Relaxed structures from a DFT study of Ti on Ga's site at the threading edge (a-type) dislocation in GaN (P63mc)

They can include metastable forms and reference structures, such as a clean host or a free molecule. Learned potentials proposed many of the starting structures, and made any amorphous part.

The defect in the dipole's cell (Ga339N340Ti, net moment 1 μB), relaxed in r2SCAN:
680
Lattice="27.1075 0 -0.0001 1.6682 27.6389 -0.0003 0 0 10.3674" pbc="T T T"
Ga 16.057 0.331 0
Ga 26.216 0.365 0.001
Ga 12.66 0.534 0
Ga 2.519 0.551 0.001
Ga 5.915 0.705 0.001
Ga 9.274 0.701 0
Ga 7.602 3.471 0
Ga 22.706 11.164 -0.001
Ga 25.762 11.257 -0.001
Ga 1.52 17.17 -0.001
Ga 4.559 17.343 0
Ga 7.638 17.411 -0.001
Ga 10.718 17.375 -0.001
Ga 26.975 19.882 0.002
Ga 15.402 19.974 0.001
Ga 2.941 20.057 0.001
Ga 12.321 20.11 0.001
Ga 6.063 20.156 0
Ga 9.199 20.173 0
Ga 17.337 22.628 0.006
Ga 7.613 22.914 -0.001
Ga 10.847 22.897 -0.001
Ga 22.801 25.043 0
Ga 19.324 25.18 0.006
Ga 26.284 25.266 0.003
Ga 2.581 25.456 0.001
Ga 5.936 25.596 0
Ga 9.251 25.639 0
Ga 12.563 25.573 -0.001
Ga 21.242 19.48 0.071
N 20.463 22.493 1.769
N 18.033 8.447 1.947
N 21.159 8.387 1.947
N 24.293 8.415 1.947
N 27.404 8.537 1.945
N 14.943 8.591 1.945
N 3.332 8.755 1.938
N 11.928 8.806 1.935
N 6.156 9.162 1.89
N 9.113 9.194 1.885
N 19.642 11.201 1.939
N 22.704 11.174 1.939
N 16.61 11.342 1.94
N 25.755 11.268 1.939
N 1.651 11.479 1.938
N 13.619 11.551 1.937
N 4.583 11.79 1.923
N 10.687 11.83 1.921
N 7.631 11.931 1.917
N 21.182 13.947 1.929
N 24.209 13.991 1.931
N 18.176 14.086 1.934
N 27.195 14.206 1.936
N 15.198 14.309 1.938
N 3.054 14.477 1.935
N 12.222 14.531 1.934
N 6.094 14.636 1.932
N 9.176 14.652 1.931
N 22.695 16.686 1.913
N 19.717 16.803 1.924
N 25.654 16.91 1.929
N 16.764 17.065 1.936
N 1.512 17.19 1.939
N 13.77 17.263 1.939
N 4.552 17.357 1.939
N 7.637 17.421 1.939
N 10.723 17.389 1.939
N 21.277 19.56 1.94
N 24.086 19.568 1.896
N 18.396 19.801 1.926
N 27 19.895 1.941
N 15.393 19.989 1.941
N 2.951 20.066 1.943
N 12.318 20.118 1.945
N 6.065 20.159 1.945
N 9.198 20.177 1.946
N 24.958 22.487 1.945
N 28.234 22.699 1.949
N 19.447 0.154 1.967
N 22.796 0.156 1.968
N 16.052 0.312 1.965
N 26.212 0.326 1.964
N 2.517 0.516 1.964
N 12.66 0.505 1.965
N 5.913 0.683 1.969
N 9.273 0.681 1.97
N 17.819 2.925 1.962
N 21.13 2.876 1.961
N 24.449 2.919 1.962
N 0.72 3.066 1.962
N 14.46 3.075 1.962
N 4.139 3.263 1.967
N 11.056 3.276 1.967
N 7.601 3.461 1.981
N 19.518 5.63 1.956
N 22.769 5.621 1.956
N 16.255 5.717 1.958
N 26.042 5.691 1.958
N 2.263 5.849 1.962
N 12.943 5.884 1.961
N 5.683 6.121 1.973
N 9.532 6.158 1.972
N 17.317 22.617 1.958
N 4.374 22.837 1.953
N 14.075 22.791 1.953
N 7.613 22.905 1.954
N 10.844 22.889 1.954
N 22.781 24.987 1.978
N 19.3 25.196 1.971
N 26.28 25.225 1.968
N 2.581 25.426 1.961
N 15.908 25.384 1.961
N 5.935 25.574 1.961
N 9.249 25.622 1.962
N 12.561 25.554 1.961
Ga 18.894 21.585 2.537
Ga 19.466 2.012 2.59
Ga 22.792 2.015 2.59
Ga 16.105 2.153 2.591
Ga 26.169 2.164 2.592
Ga 12.718 2.346 2.594
Ga 2.468 2.352 2.595
Ga 5.899 2.538 2.598
Ga 9.3 2.54 2.598
Ga 21.14 4.722 2.59
Ga 17.867 4.771 2.59
Ga 24.419 4.764 2.59
Ga 0.635 4.9 2.592
Ga 14.558 4.913 2.59
Ga 4.028 5.095 2.598
Ga 11.176 5.114 2.595
Ga 7.595 5.324 2.634
Ga 19.577 7.472 2.592
Ga 22.735 7.462 2.592
Ga 25.889 7.53 2.592
Ga 16.438 7.558 2.592
Ga 1.902 7.671 2.594
Ga 13.342 7.706 2.592
Ga 4.929 7.883 2.595
Ga 10.338 7.915 2.592
Ga 21.166 10.222 2.591
Ga 18.085 10.286 2.591
Ga 24.257 10.25 2.592
Ga 15.046 10.433 2.59
Ga 27.321 10.374 2.592
Ga 3.222 10.593 2.589
Ga 12.054 10.645 2.587
Ga 6.14 10.954 2.588
Ga 9.138 10.979 2.586
Ga 19.643 13.028 2.588
Ga 22.706 12.998 2.588
Ga 25.758 13.096 2.589
Ga 16.625 13.18 2.588
Ga 1.65 13.316 2.588
Ga 13.641 13.394 2.587
Ga 4.614 13.6 2.59
Ga 10.67 13.639 2.589
Ga 7.64 13.727 2.589
Ga 21.177 15.76 2.58
Ga 24.226 15.803 2.584
Ga 18.174 15.917 2.581
Ga 27.214 16.034 2.588
Ga 15.208 16.151 2.586
Ga 3.078 16.302 2.591
Ga 12.215 16.356 2.59
Ga 6.11 16.452 2.591
Ga 9.173 16.469 2.591
Ga 22.652 18.487 2.555
Ga 19.789 18.641 2.557
Ga 25.632 18.717 2.591
Ga 16.841 18.905 2.587
Ga 1.475 19.021 2.592
Ga 13.82 19.096 2.589
Ga 4.533 19.183 2.591
Ga 7.636 19.247 2.591
Ga 10.744 19.216 2.59
Ga 26.705 21.704 2.591
Ga 15.644 21.809 2.58
Ga 2.795 21.889 2.587
Ga 12.432 21.947 2.587
Ga 6.012 21.988 2.588
Ga 9.224 22.007 2.588
Ga 20.957 24.199 2.554
Ga 24.614 24.293 2.598
Ga 17.544 24.441 2.581
Ga 28.045 24.518 2.59
Ga 14.191 24.623 2.586
Ga 4.294 24.667 2.589
Ga 7.602 24.74 2.59
Ga 10.888 24.725 2.589
Ga 22.782 26.884 2.589
Ga 19.378 27.031 2.585
Ga 26.213 27.063 2.591
Ga 15.98 27.22 2.59
Ga 2.522 27.257 2.592
Ga 5.914 27.415 2.592
Ga 12.6 27.397 2.591
Ga 9.26 27.468 2.592
Ga 7.644 8.447 2.717
Ga 23.757 21.221 2.71
N 21.141 4.734 4.548
N 17.869 4.785 4.549
N 24.418 4.781 4.549
N 0.63 4.923 4.55
N 14.565 4.93 4.55
N 19.58 7.471 4.539
N 22.734 7.462 4.539
N 25.883 7.529 4.537
N 16.447 7.551 4.537
N 1.886 7.663 4.532
N 13.364 7.693 4.531
N 4.898 7.859 4.523
N 10.377 7.887 4.52
N 7.649 8.153 4.51
N 21.165 10.211 4.533
N 24.262 10.239 4.533
N 18.08 10.27 4.533
N 15.04 10.412 4.532
N 27.33 10.357 4.532
N 3.233 10.573 4.528
N 12.047 10.624 4.526
N 6.157 10.909 4.505
N 9.125 10.938 4.502
N 19.635 13.008 4.526
N 22.711 12.981 4.526
N 25.776 13.076 4.527
N 16.608 13.155 4.528
N 1.669 13.295 4.529
N 13.626 13.37 4.529
N 4.633 13.576 4.522
N 10.656 13.615 4.521
N 7.642 13.706 4.517
N 21.175 15.73 4.514
N 24.251 15.775 4.516
N 18.151 15.884 4.518
N 27.228 16.018 4.527
N 15.196 16.129 4.53
N 3.092 16.283 4.53
N 12.203 16.337 4.53
N 6.117 16.437 4.528
N 9.17 16.454 4.528
N 22.711 18.425 4.476
N 19.736 18.573 4.488
N 25.615 18.719 4.522
N 16.847 18.889 4.53
N 1.471 19.007 4.535
N 13.822 19.082 4.535
N 4.533 19.174 4.536
N 7.637 19.241 4.536
N 10.743 19.207 4.536
N 23.516 21.328 4.542
N 18.922 21.592 4.518
N 15.66 21.81 4.545
N 2.784 21.894 4.546
N 12.438 21.949 4.546
N 6.01 21.994 4.545
N 9.225 22.011 4.545
N 20.987 24.216 4.534
N 19.465 2.033 4.555
N 22.795 2.038 4.555
N 16.107 2.178 4.554
N 26.171 2.196 4.553
N 2.469 2.385 4.558
N 12.717 2.375 4.558
N 5.901 2.562 4.567
N 9.299 2.561 4.567
N 4.025 5.123 4.559
N 11.181 5.138 4.559
N 7.599 5.333 4.593
N 26.663 21.712 4.55
N 24.611 24.323 4.565
N 17.55 24.464 4.554
N 28.039 24.54 4.555
N 14.194 24.64 4.552
N 4.292 24.687 4.552
N 10.889 24.74 4.552
N 7.602 24.756 4.552
N 22.785 26.905 4.563
N 19.382 27.059 4.555
N 26.215 27.098 4.556
N 15.981 27.249 4.556
N 2.522 27.29 4.555
N 5.916 27.441 4.558
N 12.599 27.421 4.558
N 9.261 27.488 4.558
Ga 19.445 0.183 5.184
Ga 22.801 0.188 5.182
Ga 16.049 0.343 5.186
Ga 26.215 0.363 5.184
Ga 12.658 0.535 5.184
Ga 2.519 0.551 5.185
Ga 5.915 0.705 5.184
Ga 9.274 0.702 5.184
Ga 17.817 2.949 5.181
Ga 21.131 2.896 5.181
Ga 24.452 2.946 5.181
Ga 0.721 3.099 5.182
Ga 14.46 3.102 5.181
Ga 4.14 3.297 5.183
Ga 11.057 3.309 5.181
Ga 7.602 3.471 5.184
Ga 19.519 5.639 5.179
Ga 22.768 5.632 5.179
Ga 16.26 5.727 5.177
Ga 26.039 5.705 5.178
Ga 2.257 5.864 5.174
Ga 12.95 5.894 5.172
Ga 5.685 6.148 5.171
Ga 9.528 6.188 5.168
Ga 18.035 8.44 5.181
Ga 21.159 8.383 5.181
Ga 24.292 8.411 5.182
Ga 27.401 8.526 5.182
Ga 14.948 8.575 5.181
Ga 3.326 8.736 5.181
Ga 11.939 8.784 5.179
Ga 6.191 9.106 5.161
Ga 9.087 9.139 5.158
Ga 19.637 11.187 5.182
Ga 22.706 11.161 5.183
Ga 16.601 11.323 5.181
Ga 25.765 11.252 5.183
Ga 1.662 11.459 5.18
Ga 13.611 11.528 5.178
Ga 4.605 11.761 5.176
Ga 10.67 11.802 5.175
Ga 7.634 11.906 5.173
Ga 21.178 13.927 5.181
Ga 24.221 13.969 5.183
Ga 18.162 14.062 5.181
Ga 27.211 14.186 5.181
Ga 15.185 14.286 5.179
Ga 3.074 14.454 5.181
Ga 12.208 14.509 5.18
Ga 6.105 14.619 5.18
Ga 9.172 14.636 5.179
Ga 22.706 16.647 5.181
Ga 19.702 16.755 5.18
Ga 25.66 16.9 5.181
Ga 16.758 17.042 5.18
Ga 1.524 17.169 5.183
Ga 13.763 17.243 5.183
Ga 4.561 17.343 5.184
Ga 7.639 17.411 5.183
Ga 10.719 17.375 5.183
Ga 24.036 19.597 5.177
Ga 18.433 19.774 5.186
Ga 26.984 19.88 5.183
Ga 15.407 19.973 5.186
Ga 2.946 20.057 5.185
Ga 12.324 20.109 5.185
Ga 6.065 20.156 5.184
Ga 9.201 20.173 5.184
Ga 24.902 22.482 5.176
Ga 17.331 22.628 5.183
Ga 28.218 22.706 5.18
Ga 4.371 22.848 5.183
Ga 14.085 22.799 5.183
Ga 7.614 22.914 5.183
Ga 10.848 22.897 5.183
Ga 22.798 25.027 5.186
Ga 19.289 25.231 5.19
Ga 26.282 25.262 5.186
Ga 15.907 25.41 5.185
Ga 2.581 25.456 5.184
Ga 5.936 25.596 5.184
Ga 9.251 25.639 5.184
Ga 12.562 25.573 5.183
Ga 21.268 19.239 5.306
Ga 20.445 22.533 5.314
N 16.052 0.315 7.15
N 26.213 0.327 7.147
N 2.517 0.516 7.148
N 12.66 0.505 7.149
N 17.818 2.926 7.146
N 21.13 2.877 7.145
N 24.45 2.921 7.145
N 0.721 3.066 7.146
N 14.459 3.076 7.146
N 19.518 5.631 7.14
N 22.769 5.621 7.14
N 16.255 5.718 7.142
N 26.043 5.692 7.141
N 2.264 5.85 7.146
N 12.943 5.884 7.145
N 18.033 8.448 7.13
N 21.159 8.387 7.131
N 24.293 8.416 7.131
N 27.404 8.537 7.129
N 14.943 8.591 7.129
N 3.332 8.756 7.121
N 11.928 8.806 7.118
N 6.156 9.162 7.074
N 9.113 9.194 7.069
N 19.642 11.201 7.123
N 22.704 11.174 7.123
N 16.61 11.342 7.124
N 25.755 11.269 7.123
N 1.65 11.48 7.122
N 13.619 11.551 7.121
N 4.582 11.79 7.107
N 10.687 11.83 7.105
N 7.631 11.931 7.101
N 21.182 13.948 7.112
N 24.208 13.992 7.116
N 18.176 14.087 7.118
N 27.194 14.208 7.12
N 15.198 14.309 7.121
N 3.053 14.477 7.118
N 12.222 14.531 7.117
N 6.094 14.636 7.115
N 9.176 14.653 7.115
N 22.695 16.69 7.1
N 19.715 16.803 7.105
N 25.65 16.916 7.114
N 16.766 17.066 7.119
N 1.511 17.191 7.123
N 13.771 17.264 7.123
N 4.552 17.357 7.123
N 7.636 17.422 7.123
N 10.723 17.389 7.123
N 21.271 19.535 7.096
N 24.072 19.583 7.098
N 18.403 19.81 7.114
N 26.997 19.896 7.123
N 15.394 19.991 7.124
N 2.949 20.066 7.127
N 12.318 20.118 7.128
N 6.064 20.159 7.129
N 9.198 20.177 7.129
N 24.947 22.489 7.136
N 17.326 22.614 7.137
N 28.229 22.698 7.135
N 4.373 22.837 7.137
N 14.077 22.791 7.137
N 7.613 22.904 7.138
N 10.844 22.889 7.138
N 26.282 25.227 7.15
N 2.581 25.426 7.144
N 15.909 25.384 7.146
N 5.934 25.574 7.145
N 9.249 25.622 7.146
N 12.561 25.554 7.145
N 19.446 0.157 7.152
N 22.798 0.159 7.151
N 5.913 0.683 7.153
N 9.273 0.681 7.153
N 4.139 3.263 7.151
N 11.056 3.276 7.151
N 7.601 3.461 7.165
N 5.683 6.122 7.157
N 9.532 6.158 7.156
N 20.546 22.453 7.153
N 22.79 24.996 7.159
N 19.301 25.204 7.152
Ga 19.466 2.014 7.774
Ga 22.793 2.017 7.774
Ga 16.105 2.154 7.776
Ga 26.169 2.164 7.776
Ga 12.718 2.346 7.778
Ga 2.468 2.352 7.779
Ga 5.899 2.538 7.782
Ga 9.3 2.54 7.782
Ga 21.14 4.722 7.774
Ga 17.866 4.772 7.774
Ga 24.419 4.765 7.774
Ga 0.635 4.9 7.776
Ga 14.558 4.913 7.774
Ga 4.029 5.095 7.781
Ga 11.176 5.114 7.779
Ga 7.595 5.324 7.818
Ga 19.577 7.473 7.775
Ga 22.735 7.463 7.776
Ga 25.889 7.53 7.776
Ga 16.438 7.558 7.776
Ga 1.902 7.672 7.778
Ga 13.342 7.707 7.776
Ga 4.928 7.883 7.778
Ga 10.338 7.915 7.775
Ga 21.166 10.222 7.775
Ga 18.085 10.286 7.775
Ga 24.256 10.251 7.776
Ga 15.046 10.433 7.774
Ga 27.321 10.375 7.776
Ga 3.221 10.593 7.773
Ga 12.054 10.645 7.77
Ga 6.14 10.954 7.771
Ga 9.138 10.979 7.77
Ga 19.644 13.029 7.773
Ga 22.705 12.998 7.773
Ga 25.757 13.097 7.774
Ga 16.625 13.18 7.772
Ga 1.649 13.317 7.772
Ga 13.642 13.394 7.77
Ga 4.614 13.601 7.774
Ga 10.67 13.639 7.773
Ga 7.64 13.727 7.773
Ga 21.176 15.76 7.767
Ga 24.225 15.805 7.774
Ga 18.174 15.917 7.771
Ga 27.211 16.038 7.773
Ga 15.209 16.152 7.77
Ga 3.076 16.302 7.774
Ga 12.215 16.356 7.774
Ga 6.11 16.452 7.775
Ga 9.173 16.469 7.774
Ga 22.654 18.488 7.771
Ga 19.776 18.639 7.766
Ga 25.625 18.726 7.776
Ga 16.842 18.908 7.768
Ga 1.471 19.022 7.775
Ga 13.821 19.097 7.774
Ga 4.531 19.183 7.775
Ga 7.636 19.247 7.774
Ga 10.744 19.217 7.774
Ga 18.914 21.592 7.752
Ga 26.694 21.704 7.772
Ga 15.651 21.811 7.766
Ga 2.791 21.889 7.771
Ga 12.433 21.947 7.771
Ga 6.011 21.988 7.772
Ga 9.224 22.007 7.772
Ga 20.978 24.203 7.776
Ga 24.614 24.301 7.78
Ga 17.551 24.439 7.766
Ga 28.044 24.517 7.774
Ga 14.192 24.622 7.771
Ga 4.294 24.667 7.773
Ga 7.602 24.74 7.774
Ga 10.889 24.725 7.773
Ga 22.785 26.889 7.771
Ga 19.378 27.031 7.778
Ga 26.214 27.065 7.774
Ga 15.981 27.22 7.775
Ga 2.522 27.257 7.776
Ga 5.914 27.415 7.776
Ga 12.601 27.397 7.775
Ga 9.26 27.467 7.776
Ga 7.644 8.447 7.9
Ga 23.696 21.254 7.881
N 19.464 2.031 9.74
N 22.797 2.042 9.739
N 16.109 2.172 9.739
N 26.171 2.197 9.737
N 2.469 2.386 9.741
N 12.718 2.374 9.742
N 21.141 4.734 9.732
N 17.869 4.784 9.733
N 24.419 4.783 9.732
N 0.631 4.924 9.734
N 14.566 4.928 9.734
N 4.025 5.123 9.743
N 11.182 5.137 9.743
N 19.58 7.471 9.723
N 22.734 7.463 9.723
N 25.883 7.53 9.721
N 16.447 7.551 9.721
N 1.885 7.665 9.716
N 13.364 7.692 9.715
N 4.897 7.859 9.707
N 10.377 7.886 9.704
N 7.648 8.153 9.694
N 21.166 10.212 9.717
N 24.261 10.241 9.717
N 18.081 10.271 9.717
N 15.041 10.412 9.716
N 27.328 10.36 9.716
N 3.232 10.575 9.712
N 12.047 10.623 9.71
N 6.157 10.91 9.689
N 9.125 10.938 9.686
N 19.636 13.009 9.71
N 22.71 12.984 9.71
N 25.77 13.083 9.712
N 16.609 13.156 9.712
N 1.666 13.298 9.713
N 13.625 13.369 9.713
N 4.631 13.577 9.705
N 10.656 13.615 9.704
N 7.641 13.706 9.701
N 21.173 15.734 9.696
N 24.233 15.793 9.703
N 18.156 15.887 9.706
N 27.219 16.025 9.711
N 15.193 16.126 9.713
N 3.088 16.284 9.713
N 12.202 16.337 9.713
N 6.115 16.438 9.712
N 9.169 16.454 9.712
N 22.662 18.465 9.681
N 19.737 18.574 9.684
N 25.596 18.736 9.705
N 16.829 18.879 9.709
N 1.463 19.009 9.719
N 13.817 19.082 9.719
N 4.53 19.175 9.72
N 7.635 19.241 9.72
N 10.741 19.207 9.72
N 23.451 21.385 9.736
N 18.897 21.588 9.741
N 26.65 21.713 9.732
N 15.657 21.811 9.731
N 2.78 21.894 9.73
N 12.436 21.949 9.729
N 6.008 21.994 9.729
N 9.224 22.011 9.729
N 21.031 24.204 9.747
N 24.615 24.336 9.748
N 17.557 24.459 9.738
N 28.038 24.541 9.738
N 14.196 24.641 9.736
N 4.292 24.687 9.736
N 10.89 24.74 9.735
N 7.602 24.756 9.735
N 22.793 26.918 9.746
N 19.388 27.036 9.746
N 26.217 27.102 9.74
N 15.982 27.247 9.74
N 2.523 27.29 9.739
N 5.916 27.441 9.741
N 12.599 27.421 9.741
N 9.261 27.489 9.742
N 5.901 2.562 9.751
N 9.299 2.561 9.751
N 7.599 5.333 9.776
Ga 6.191 9.106 10.345
Ga 9.087 9.139 10.341
Ga 24.01 19.616 10.349
Ga 19.444 0.178 10.365
Ga 22.804 0.193 10.365
Ga 17.817 2.947 10.365
Ga 21.13 2.895 10.364
Ga 24.453 2.948 10.364
Ga 0.721 3.1 10.366
Ga 14.462 3.099 10.365
Ga 4.14 3.298 10.366
Ga 11.057 3.308 10.365
Ga 19.519 5.639 10.363
Ga 22.768 5.632 10.363
Ga 16.26 5.726 10.361
Ga 26.039 5.706 10.362
Ga 2.257 5.865 10.358
Ga 12.951 5.893 10.355
Ga 5.685 6.148 10.354
Ga 9.529 6.188 10.352
Ga 18.035 8.44 10.365
Ga 21.159 8.383 10.365
Ga 24.292 8.412 10.365
Ga 27.4 8.528 10.366
Ga 14.949 8.575 10.365
Ga 3.325 8.737 10.365
Ga 11.939 8.783 10.363
Ga 19.638 11.188 10.366
Ga 16.602 11.323 10.365
Ga 1.661 11.461 10.364
Ga 13.611 11.528 10.362
Ga 4.605 11.762 10.36
Ga 10.67 11.801 10.358
Ga 7.634 11.906 10.357
Ga 21.178 13.934 10.364
Ga 24.214 13.983 10.366
Ga 18.164 14.066 10.364
Ga 27.208 14.191 10.364
Ga 15.184 14.284 10.362
Ga 3.072 14.455 10.364
Ga 12.207 14.508 10.364
Ga 6.104 14.62 10.363
Ga 9.172 14.636 10.363
Ga 22.683 16.688 10.363
Ga 19.713 16.778 10.364
Ga 25.649 16.91 10.363
Ga 16.757 17.037 10.362
Ga 13.763 17.243 10.366
Ga 18.413 19.756 10.364
Ti 20.687 22.27 10.354
Ga 24.9 22.496 10.355
Ga 28.213 22.707 10.361
Ga 4.368 22.848 10.366
Ga 14.085 22.798 10.365
Ga 15.915 25.407 10.365
